ωB97M-V/C-PCM//B3LYP-D4 gives Si-Cl cleavage by HF2⁻(aq) in SiCl2(OH)-Cl (microsolvated by 3 extra waters, 1 mol/L etchant, associative route) (remark: this method missed its lab check; the change with temperature is unreliable) a log10 of the Eyring rate per bond in s⁻¹ (80 °C, 1 mol/L of etchant) of 7.2.
LC-ωPBE-D3(BJ)/SMD//B3LYP-D4 gives the aqueous cleavage of the Ge-H bond of GeH(GeH3)2-H (a cluster model of germanium) by acid hydrolysis with H3O⁺ (extra explicit H2O: 3, etchant: 1 mol/L, pathway: direct, no adduct) (remark: this method missed its lab check; the change with temperature is unreliable; ωB97M-V's barriers for Ge and SiGe are far above those from measured etch rates) a log10 of the Eyring rate per bond in s⁻¹ (80 °C, 1 mol/L of etchant) of -10.1 and a log10 of the Eyring rate per bond in s⁻¹ (160 °C, 1 mol/L of etchant) of -7.5.
LC-ωPBE-D3(BJ)/SMD//B3LYP-D4 predicts that H3PO4-mediated Si–O bond scission in the SiO2 model cluster Si(OSiH3)(OH)2-OH in water (microsolvated by 3 extra waters, 1 mol/L etchant, associative route) (remark: this method missed its lab check; the change with temperature is unreliable) has a log10 of the Eyring rate per bond in s⁻¹ (80 °C, 1 mol/L of etchant) of 3.1 and a log10 of the Eyring rate per bond in s⁻¹ (160 °C, 1 mol/L of etchant) of 2.9.
r2SCAN-D4/SMD//B3LYP-D4 gives the aqueous cleavage of the In-O bond of In(OH)2(H2O)-OSn(OH)3 (a cluster model of an oxide of In, Ga, Zn or Sn, such as IGZO or ITO) by HF (3 further explicit waters, etchant at 1 mol/L, a path on which the metal first binds the new group) (remark: this method missed its lab check; the change with temperature is unreliable; the metal has fewer neighbors than in many solids, so may react far more easily than its film; the metal may hold too few waters; ωB97M-V's barriers on metals are below measured ones; forms with a further bridge, which can be much lower, were left out) a log10 of the Eyring rate per bond in s⁻¹ (80 °C, 1 mol/L of etchant) of 6.1.
ωB97M-V/C-PCM//B3LYP-D4 gives Si–C bond cleavage by aqueous HF2⁻ in the low-k organosilicate cluster model SiF3-CH3 (microsolvated by 6 extra waters, 1 mol/L etchant, associative route) (remark: this method missed its lab check; the change with temperature is unreliable) a log10 of the Eyring rate per bond in s⁻¹ (80 °C, 1 mol/L of etchant) of -6.0.
DLPNO-CCSD(T)/CBS//B3LYP-D4 plus ωB97M-V/SMD solvation predicts that acid hydrolysis of the B-O bond in B(OH)2-OSi(OH)3 (a borosilicate glass cluster model) with H3O⁺ in aqueous solution (microsolvated by 3 extra waters, 1 mol/L etchant, associative route) (remark: this method missed its lab check; the change with temperature is unreliable; probably too high, as the hydronium must stay beside the bond) has a log10 of the Eyring rate per bond in s⁻¹ (80 °C, 1 mol/L of etchant) of -1.2 and a log10 of the Eyring rate per bond in s⁻¹ (160 °C, 1 mol/L of etchant) of -0.5.
LC-ωPBE-D3(BJ)/SMD//B3LYP-D4 predicts that the aqueous cleavage of the Si-O bond of SiF3-OSiH3 (a cluster model of SiO2) by acid hydrolysis with H3O⁺ (3 further explicit waters, etchant at 1 mol/L, associative path) (remark: this method missed its lab check; the change with temperature is unreliable; probably too high, as the hydronium must stay beside the bond) has a log10 of the Eyring rate per bond in s⁻¹ (80 °C, 1 mol/L of etchant) of 0.9 and a log10 of the Eyring rate per bond in s⁻¹ (160 °C, 1 mol/L of etchant) of 1.3.
r2SCAN-D4/SMD//B3LYP-D4 predicts that the aqueous cleavage of the Si-O bond of Si(CH3)(OH)2-OSiH3 (a cluster model of a low-k organosilicate) by water (helped by HF) (3 further explicit waters, etchant at 1 mol/L, direct path with no adduct) (remark: this method missed its lab check; the change with temperature is unreliable) has a log10 of the Eyring rate per bond in s⁻¹ (80 °C, 1 mol/L of etchant) of -1.2.
PBE0-D3(BJ)/SMD//B3LYP-D4 predicts that the aqueous cleavage of the Ti-N bond of Ti(OOH)(OH)2-NHTi(OH)3 (a cluster model of titanium nitride in peroxide) by HF with H3O⁺ (3 additional explicit water molecules, 1 M preassociated etchant, incoming ligand binds to the metal first) (remark: this method missed its lab check; the change with temperature is unreliable; rough, as its top isn't a saddle; the metal has fewer neighbors than in many solids, so may react far more easily than its film; the metal may hold too few waters; ωB97M-V's barriers on metals are below measured ones; forms with a further bridge, which can be much lower, were left out) has a log10 of the Eyring rate per bond in s⁻¹ (80 °C, 1 mol/L of preassociated etchant) of 9.5.
PBE0-D3(BJ)/SMD//B3LYP-D4 predicts that the aqueous cleavage of the Ge-Si bond of GeH3-SiH3 (a cluster model of SiGe) by HF (3 further explicit waters, etchant at 1 mol/L, direct path with no adduct) (remark: this method missed its lab check; the change with temperature is unreliable; ωB97M-V's barriers for Ge and SiGe are far above those from measured etch rates) has a log10 of the Eyring rate per bond in s⁻¹ (80 °C, 1 mol/L of etchant) of -13.1.
r2SCAN-D4/SMD//B3LYP-D4 gives the aqueous cleavage of the Si-F bond of SiF3-F by HO2⁻ (keeping its O-O bond) (microsolvated by 3 extra waters, 1 mol/L etchant, associative route) (remark: this method missed its lab check; the change with temperature is unreliable) a log10 of the Eyring rate per bond in s⁻¹ (80 °C, 1 mol/L of etchant) of 4.0.
PBE0-D3(BJ)/SMD//B3LYP-D4 gives the aqueous cleavage of the Si-H bond of Si(SiH3)3-H (a cluster model of silicon) by HF with H3O⁺ (3 extra explicit H2O, [preassociated etchant] = 1 M, direct route, no adduct) (remark: this method missed its lab check; the change with temperature is unreliable) a log10 of the Eyring rate per bond in s⁻¹ (80 °C, 1 mol/L of preassociated etchant) of -5.4.